Ti4VSi3 (I4/mcm) | PBEsol, quasi-harmonic to first order | average linear thermal expansion coefficient at 300 K (PBEsol): 7.6 ppm/K | mean linear CTE (300–1000 K, PBEsol): 8.6 ppm/K | average Grüneisen parameter at 300 K (PBEsol): 1.43 | axial thermal expansivity α<sub>a</sub> at T = 300 K using the PBEsol functional: 6.4 ppm/K | PBEsol linear thermal expansion coefficient along the b axis at 300 K: 6.4 ppm/K | PBEsol linear thermal expansion coefficient along the c axis at 300 K: 10.1 ppm/K
rhombohedral lithium magnesium oxide (Li<sub>6</sub>Mg<sub>4</sub>O<sub>7</sub>) (R-3m) | PBEsol, quasi-harmonic to first order | average linear thermal expansion coefficient at 300 K (PBEsol): 16.1 ppm/K | mean linear CTE (300–1000 K, PBEsol): 19.7 ppm/K | average Grüneisen parameter at 300 K (PBEsol): 1.51
Mg13TlPb5 (P3m1) | PBEsol, quasi-harmonic to first order | average linear thermal expansion coefficient at 300 K (PBEsol): 23.3 ppm/K | average Grüneisen parameter at 300 K (PBEsol): 1.65 | (∂P/∂T)_V at 300 K from PBEsol: 2.53 MPa/K
RbMgRu4SiAs3 (I4/mmm) | PBEsol, quasi-harmonic to first order | average linear thermal expansion coefficient at 300 K (PBEsol): 11.7 ppm/K | average Grüneisen parameter at 300 K (PBEsol): 1.00 | axial thermal expansivity α<sub>a</sub> at T = 300 K using the PBEsol functional: 6.2 ppm/K | PBEsol linear thermal expansion coefficient along the b axis at 300 K: 6.2 ppm/K | PBEsol linear thermal expansion coefficient along the c axis at 300 K: 22.7 ppm/K
orthorhombic scandium nickel boride (ScNiB<sub>4</sub>) (Cmmm) | PBEsol, quasi-harmonic to first order | average linear thermal expansion coefficient at 300 K (PBEsol): 7.4 ppm/K | mean linear CTE (300–1000 K, PBEsol): 9.6 ppm/K | average Grüneisen parameter at 300 K (PBEsol): 1.51 | (∂P/∂T)_V at 300 K from PBEsol: 4.77 MPa/K
monoclinic MgCl<sub>2</sub>O<sub>8</sub> (P2<sub>1</sub>/c) | PBEsol, quasi-harmonic to first order | average linear thermal expansion coefficient at 300 K (PBEsol): 26.8 ppm/K | average Grüneisen parameter at 300 K (PBEsol): 1.00 | (∂P/∂T)_V at 300 K from PBEsol: 2.02 MPa/K
La4ThP3S2 (I4/mmm) | PBEsol, quasi-harmonic to first order | average linear thermal expansion coefficient at 300 K (PBEsol): 7.8 ppm/K | mean linear CTE (300–1000 K, PBEsol): 8.3 ppm/K | average Grüneisen parameter at 300 K (PBEsol): 1.35
Mg2Ge3O6(OH)4 (P1) | PBEsol, quasi-harmonic to first order | average linear thermal expansion coefficient at 300 K (PBEsol): 8.6 ppm/K | mean linear CTE (300–1000 K, PBEsol): 10.8 ppm/K | average Grüneisen parameter at 300 K (PBEsol): 1.23
LiLuO2 (Pnma) | PBEsol, quasi-harmonic to first order | average linear thermal expansion coefficient at 300 K (PBEsol): 9.8 ppm/K | mean linear CTE (300–1000 K, PBEsol): 11.6 ppm/K | average Grüneisen parameter at 300 K (PBEsol): 1.34 | (∂P/∂T)_V at 300 K from PBEsol: 3.76 MPa/K | axial thermal expansivity α<sub>a</sub> at T = 300 K using the PBEsol functional: 5.0 ppm/K | PBEsol linear thermal expansion coefficient along the b axis at 300 K: 12.2 ppm/K
rock-salt CsF (Fm-3m) | PBEsol, quasi-harmonic to first order | average linear thermal expansion coefficient at 300 K (PBEsol): 37.9 ppm/K | average Grüneisen parameter at 300 K (PBEsol): 1.84 | (∂P/∂T)_V at 300 K from PBEsol: 2.79 MPa/K; vs measured: linear thermal expansion coefficient 32 10⁻⁶/K (298 K), Grüneisen parameter 1.49 (expansion)
cubic rhodium antimonide (Rh<sub>2</sub>Sb) (Fm-3m) | PBEsol, quasi-harmonic to first order | average linear thermal expansion coefficient at 300 K (PBEsol): 7.5 ppm/K | mean linear CTE (300–1000 K, PBEsol): 7.9 ppm/K | average Grüneisen parameter at 300 K (PBEsol): 1.80 | (∂P/∂T)_V at 300 K from PBEsol: 4.00 MPa/K
ScTh2PSe4 (C2/c) | PBEsol, quasi-harmonic to first order | average linear thermal expansion coefficient at 300 K (PBEsol): 10.1 ppm/K | mean linear CTE (300–1000 K, PBEsol): 10.4 ppm/K | average Grüneisen parameter at 300 K (PBEsol): 1.27
monoclinic uranium molybdenum silicide (U<sub>2</sub>Mo<sub>3</sub>Si<sub>4</sub>) (P2<sub>1</sub>/c) | PBEsol, quasi-harmonic to first order | average linear thermal expansion coefficient at 300 K (PBEsol): 5.6 ppm/K | mean linear CTE (300–1000 K, PBEsol): 6.3 ppm/K | average Grüneisen parameter at 300 K (PBEsol): 1.24
cubic PtZnGa intermetallic (F-43m) | PBEsol, quasi-harmonic to first order | average linear thermal expansion coefficient at 300 K (PBEsol): 9.2 ppm/K | mean linear CTE (300–1000 K, PBEsol): 9.6 ppm/K | average Grüneisen parameter at 300 K (PBEsol): 1.48 | (∂P/∂T)_V at 300 K from PBEsol: 3.48 MPa/K
monoclinic Al<sub>4</sub>CO<sub>4</sub> (Cc) | PBEsol, quasi-harmonic to first order | average linear thermal expansion coefficient at 300 K (PBEsol): 2.5 ppm/K | mean linear CTE (300–1000 K, PBEsol): 4.4 ppm/K | average Grüneisen parameter at 300 K (PBEsol): 0.43